Computed values

## hexagonal La2O3 [P-3m1], N on O's site next to N on O's site
DFT (r2SCAN) results
remark: the host may rearrange around N_O–N_O(+8); N_O–N_O(+8) may not be converged; N_O–N_O(+4) may not be converged; a level of N_O–N_O may be missing
transition level (8+/4+) above Ev: -0.43 eV

## bixbyite indium sesquioxide [Ia-3, no. 206], As substituting for O
DD-RSH-CAM results
transition level (3+/1+) above Ev: 2.79 eV
transition level (3+/1+) below Ec: 0.91 eV

## tetragonal Ag1 K5 O2 S1 [P4/mmm, no. 123], vacancy on the Ag sublattice
r²SCAN+rVV10 with HSE06 band edges results
donor level (1+/0) above Ev: 0.86 eV
donor level (1+/0) below Ec: 2.07 eV
acceptor level (0/1-) above Ev: 1.59 eV
acceptor level (0/1-) below Ec: 1.35 eV

## tetragonal erbium digermanate, vacancy on the O sublattice, site 8b, x/a = 0.03, y/b = 0.08, z/c = 0.87
r²SCAN with HSE06 band edges results
remark: further charges may be stable; 4f levels left out
transition level (2+/0) above Ev: 2.76 eV
transition level (2+/0) below Ec: 3.01 eV

## Te2SeO7 [Pmn21], F on O's site, site 2a at 0 0.1 0.13
r²SCAN+rVV10 with HSE06 band edges results
transition level (1+/1-) above Ev: 1.51 eV
transition level (1+/1-) below Ec: 3.04 eV

## MgCdZn2Se4 [I-42m], Zn vacancy
hybrid DFT (HSE06) results
remark: further charges may be stable
transition level (2+/0) above Ev: 0.43 eV
transition level (2+/0) below Ec: 2.00 eV
transition level (0/2-) above Ev: 0.99 eV
transition level (0/2-) below Ec: 1.44 eV

## tetragonal Ag1 In1 Mg2 S4 [I-42m, no. 121], Ce substituting for Ag
r²SCAN with HSE06 band edges results
remark: further charges may be stable
double donor level (2+/1+) above Ev: 2.18 eV
double donor level (2+/1+) below Ec: 0.63 eV

## trirutile zinc tantalate, vacancy on the Ta sublattice
hybrid DFT (HSE06) results
transition level (0/5-) above Ev: 1.64 eV
transition level (0/5-) below Ec: 2.83 eV

## Na2Ca3B5O8(SO4)2(OH)2Cl [C2/c], Cl on O's site, site 8f at 0.22 0.03 0.39
hybrid DFT (HSE06) results
transition level (1+/1-) above Ev: 4.66 eV
transition level (1+/1-) below Ec: 2.85 eV

## PbFCl-type neodymium oxide chloride, Cl self-interstitial
r²SCAN with HSE06 band edges results
remark: 4f levels left out
transition level (1+/1-) above Ev: 1.59 eV
transition level (1+/1-) below Ec: 4.48 eV

## α-gallium(III) nitride, interstitial F next to interstitial F
hybrid DFT (HSE06) results
double acceptor level (1-/2-) above Ev: 2.14 eV
double acceptor level (1-/2-) below Ec: 1.06 eV

## BaHfN2 [P4/nmm], interstitial N
r²SCAN with HSE06 band edges results
remark: further charges may be stable
donor level (1+/0) above Ev: 1.11 eV
donor level (1+/0) below Ec: 1.18 eV
acceptor level (0/1-) above Ev: 1.31 eV
acceptor level (0/1-) below Ec: 0.98 eV

## orthorhombic Cu1 Hf1 S4 Sc1 [Imma, no. 74], Hf antisite on the Sc site
hybrid DFT (HSE06) results
remark: further charges may be stable
donor level (1+/0) above Ev: 0.90 eV
donor level (1+/0) below Ec: 0.00 eV

## rhombohedral potassium lanthanum sulfide [R-3m, no. 166], Tb substituting for La
hybrid DFT (HSE06) results
remark: 4f levels left out
transition level (2+/0) above Ev: 0.39 eV
transition level (2+/0) below Ec: 3.09 eV

## monoclinic Cs1 Po2 Sb1 [P21/c, no. 14], Ba substituting for Cs
hybrid DFT (HSE06) results
donor level (1+/0) above Ev: 0.75 eV
donor level (1+/0) below Ec: 0.00 eV

## monoclinic Ba3 In2 P4 [C2/c, no. 15], In antisite on the Ba site, 4e site (0, 0.1, 0.25)
DD-RSH-CAM results
remark: further charges may be stable
donor level (1+/0) above Ev: 0.85 eV
donor level (1+/0) below Ec: 1.07 eV
acceptor level (0/1-) above Ev: 0.90 eV
acceptor level (0/1-) below Ec: 1.02 eV

## orthorhombic Ba1 Sc2 Te4 [Pnma, no. 62], I substituting for Te, 4c position, (x, y, z) = (0.3, 0.25, 0.85)
r²SCAN+rVV10 with HSE06 band edges results
donor level (1+/0) above Ev: 1.02 eV
donor level (1+/0) below Ec: 0.02 eV

## orthorhombic CsOH·2H2O [Pca21, no. 29], vacancy on the O sublattice, crystallographic site 4a located at 0.2, 0.19, 0.69
hybrid DFT (HSE06) results
remark: further charges may be stable
transition level (2+/0) above Ev: 3.77 eV
transition level (2+/0) below Ec: 2.65 eV

## cubic yttrium(III) oxide, vacancy on the Y sublattice next to interstitial H
PBE0 results
remark: the host may rearrange around v_Y–H_i(+1)
transition level (1+/2-) above Ev: 1.91 eV

## monoclinic Ge1 O5 Pb3 [P21, no. 4], vanadium substituting for Ge
r²SCAN with HSE06 band edges results
remark: further charges may be stable
donor level (1+/0) above Ev: 2.39 eV
donor level (1+/0) below Ec: 0.92 eV

## BaGe2 [Pnma], N on Ge's site, site 4c at 0.2 0.25 0.46
r²SCAN with HSE06 band edges results
transition level (1+/1-) above Ev: 0.76 eV
transition level (1+/1-) below Ec: 0.23 eV

## λ-praseodymium orthoborate, Cl substituting for O, 4c position, (x, y, z) = (0.1, 0.25, 0.57)
DD-RSH-CAM results
remark: 4f levels left out
transition level (1+/1-) above Ev: 5.63 eV
transition level (1+/1-) below Ec: 2.39 eV

## monoclinic Ag1 Cu1 O2 [C2/m, no. 12], interstitial H
r²SCAN with HSE06 band edges results
donor level (1+/0) above Ev: 0.82 eV
donor level (1+/0) below Ec: 0.07 eV

## tetragonal germanium oxide, Si substituting for Ge
r²SCAN with HSE06 band edges results
donor level (1+/0) above Ev: 0.21 eV
donor level (1+/0) below Ec: 3.52 eV

## rhombohedral Cd1 In1 P1 S1 [R3m, no. 160], Tb substituting for Cd
r²SCAN+rVV10 with HSE06 band edges results
remark: 4f levels left out
donor level (1+/0) above Ev: 1.56 eV
donor level (1+/0) below Ec: 0.01 eV

## Ca5Sn2As6 [Pbam], As on Sn's site
r²SCAN+rVV10 with HSE06 band edges results
donor level (1+/0) above Ev: 0.28 eV
donor level (1+/0) below Ec: 0.52 eV
acceptor level (0/1-) above Ev: 0.50 eV
acceptor level (0/1-) below Ec: 0.30 eV

## cubic zirconium oxide sulfide [P213, no. 198], N substituting for O
hybrid DFT (HSE06) results
acceptor level (0/1-) above Ev: 0.76 eV
acceptor level (0/1-) below Ec: 2.78 eV

## monoclinic Ga2 In1 Sb3 [Cc, no. 9], Mg substituting for In
hybrid DFT (HSE06) results
acceptor level (0/1-) above Ev: 0.01 eV
acceptor level (0/1-) below Ec: 0.63 eV

## rhombohedral strontium cyanate [R3c, no. 161], vacancy on the O sublattice, site 18b, x/a = 0.17, y/b = 0.42, z/c = 0.54
r²SCAN with HSE06 band edges results
remark: further charges may be stable
double acceptor level (1-/2-) above Ev: 5.06 eV
double acceptor level (1-/2-) below Ec: 0.32 eV

## tetragonal ordered ZnTe0.2Se0.8 [I-4m2, no. 119], Pr substituting for Zn, 4e site (0, 0, 0.4)
r²SCAN with HSE06 band edges results
remark: 4f levels left out
donor level (1+/0) above Ev: 2.05 eV
donor level (1+/0) below Ec: 0.02 eV

## CuMgVO4 [Cmcm], interstitial H
r²SCAN with HSE06 band edges results
donor level (1+/0) above Ev: 1.42 eV
donor level (1+/0) below Ec: 1.21 eV

## monoclinic Ga4 O15 Sr6 Y2 [C2, no. 5], interstitial H
hybrid DFT (HSE06) results
transition level (1+/1-) above Ev: 3.84 eV
transition level (1+/1-) below Ec: 1.39 eV